First-principles data

## Ga3AsSe3 (Cm)
G0W0 from r²SCAN (with r²SCAN's spin-orbit coupling added) results
calculated least direct gap by G0W0 with spin-orbit coupling: 1.65 eV
calculated excess of the least direct gap over the band gap by G0W0 with spin-orbit coupling: 0.02 eV

## ullmannite-type IrSbSe
G0W0 from r²SCAN (with r²SCAN's spin-orbit coupling added) results
calculated least direct gap by G0W0 with spin-orbit coupling: 1.90 eV
calculated excess of the least direct gap over the band gap by G0W0 with spin-orbit coupling: 0.25 eV

## AlCa3As3 (Pnma)
G0W0 from r²SCAN (with r²SCAN's spin-orbit coupling added) results
calculated least direct gap by G0W0 with spin-orbit coupling: 1.70 eV
calculated excess of the least direct gap over the band gap by G0W0 with spin-orbit coupling: 0.00 eV

## CaHg3Cd3O7HCl (C2/m)
G0W0 from r²SCAN (with r²SCAN's spin-orbit coupling added) results
calculated least direct gap by G0W0 with spin-orbit coupling: 2.67 eV
calculated excess of the least direct gap over the band gap by G0W0 with spin-orbit coupling: 0.04 eV

## RhSbSe (P213)
G0W0 from r²SCAN (with r²SCAN's spin-orbit coupling added) results
calculated least direct gap by G0W0 with spin-orbit coupling: 1.58 eV
calculated excess of the least direct gap over the band gap by G0W0 with spin-orbit coupling: 0.29 eV

## Bi2O3 (bismuth trioxide) (P4/nmm)
G0W0 from r²SCAN (with r²SCAN's spin-orbit coupling added) results
calculated least direct gap by G0W0 with spin-orbit coupling: 1.48 eV
calculated excess of the least direct gap over the band gap by G0W0 with spin-orbit coupling: 0.49 eV

## AgAlSiTe4 (I-4)
G0W0 from r²SCAN (with r²SCAN's spin-orbit coupling added) results
calculated least direct gap by G0W0 with spin-orbit coupling: 2.46 eV
calculated excess of the least direct gap over the band gap by G0W0 with spin-orbit coupling: 0.61 eV

## Ir7As5Te2Se9 (P1)
G0W0 from r²SCAN (with r²SCAN's spin-orbit coupling added) results
calculated least direct gap by G0W0 with spin-orbit coupling: 1.07 eV
calculated excess of the least direct gap over the band gap by G0W0 with spin-orbit coupling: 0.17 eV

## SnGa2ZnAs4 (I-42m)
G0W0 from r²SCAN (with r²SCAN's spin-orbit coupling added) results
calculated least direct gap by G0W0 with spin-orbit coupling: 0.95 eV
calculated excess of the least direct gap over the band gap by G0W0 with spin-orbit coupling: 0.00 eV

## CaO (calcia) (P63/mmc)
G0W0 from r²SCAN results
calculated least direct gap by G0W0 with spin-orbit coupling: 5.26 eV
calculated excess of the least direct gap over the band gap by G0W0 with spin-orbit coupling: 0.00 eV

## BiGa4In12P15 (I-43m)
G0W0 from r²SCAN (with r²SCAN's spin-orbit coupling added) results
calculated least direct gap by G0W0 with spin-orbit coupling: 1.21 eV
calculated excess of the least direct gap over the band gap by G0W0 with spin-orbit coupling: 0.00 eV

## Hg3ZnBeSe5 (P1)
G0W0 from r²SCAN (with r²SCAN's spin-orbit coupling added) results
calculated least direct gap by G0W0 with spin-orbit coupling: 1.08 eV
calculated excess of the least direct gap over the band gap by G0W0 with spin-orbit coupling: 0.00 eV